DFT results

According to r²SCAN, the recoil ejection of Br from the surface of H-passivated Si(100)-2×1 (one H on every dimer atom) after H-to-Br exchange at an areal density of 1.7 nm⁻² (kick along the outward normal to the Br atom, which has 1 Br-Si bond to the surface and is outermost, 1.18 nm² cell at 0 K) (remark: on a coarse k-mesh that may miss the band edges) has a calculated band gap of the slab (before the kick) of 1.68 eV.